{"formula": "Cu2PdFe", "sg": "P4mm, No. 99", "case": "+1% uniaxial strain along [100]", "xc": "MGGAC", "density of states within about 0.2 eV of the Fermi level [states/eV per atom]": 0.511, "mean Fermi velocity [10⁵ m/s]": 4.820, "spin polarisation near the Fermi level [%]": -45.83, "largest spin moment on one atom [μB]": 3.199}
{"formula": "GaAlSc", "sg": "I4/mmm, No. 139", "xc": "WC", "density of states within about 0.2 eV of the Fermi level [states/eV per atom]": 0.521}
{"formula": "Ga3CuSc2", "sg": "P3m1, No. 156", "case": "on the lattice of Sc2AuGa3", "xc": "hybrid DFT (HSE06)", "density of states within about 0.2 eV of the Fermi level [states/eV per atom]": 0.170}
{"formula": "HfSc2N", "sg": "Immm, No. 71", "xc": "v2-sregTM", "density of states within about 0.2 eV of the Fermi level [states/eV per atom]": 0.794, "mean Fermi velocity [10⁵ m/s]": 2.738}
{"formula": "NbZrC2", "sg": "R3m, No. 160", "xc": "TM", "density of states within about 0.2 eV of the Fermi level [states/eV per atom]": 0.534, "mean Fermi velocity [10⁵ m/s]": 2.873}
{"formula": "Co2NiGa", "sg": "F-43m", "xc": "PBEsol+SOC", "density of states within about 0.2 eV of the Fermi level [states/eV per atom]": 1.594, "largest spin moment on one atom [μB]": 1.553, "largest orbital moment on one atom, in size [μB]": 0.114}
{"formula": "V3HfC2N2", "sg": "P3m1, No. 156", "xc": "r2SCAN-L", "density of states within about 0.2 eV of the Fermi level [states/eV per atom]": 0.725}
{"formula": "CrAs2", "sg": "C2/m, No. 12", "case": "+4.5% uniaxial strain along [001], other dimensions held", "xc": "OFR2", "density of states within about 0.2 eV of the Fermi level [states/eV per atom]": 0.375, "energy relative to the unstrained cell [meV/atom]": 22.28, "uniaxial stress, positive in tension [GPa]": 10.25}
{"formula": "IrCoGe2", "sg": "Pmn21, No. 31", "case": "-1% uniaxial strain along [010]", "xc": "MS-PBEl", "density of states within about 0.2 eV of the Fermi level [states/eV per atom]": 0.683}
{"formula": "Co2NiGeSi2", "sg": "P4mm, No. 99", "xc": "DFT (r2SCAN)", "density of states within about 0.2 eV of the Fermi level [states/eV per atom]": 0.398, "spin polarisation near the Fermi level [%]": -5.40, "largest spin moment on one atom [μB]": 0.929}
{"formula": "AlGaNSb", "sg": "P3m1, No. 156", "xc": "AM05", "density of states within about 0.2 eV of the Fermi level [states/eV per atom]": 0.287}
{"formula": "Zr2CS", "sg": "R3m, No. 160", "xc": "DFT (r2SCAN)", "remark": "doubtful: the average over energy may be far from the value at the Fermi level itself, and can even change the other way", "density of states within about 0.2 eV of the Fermi level [states/eV per atom]": 0.116}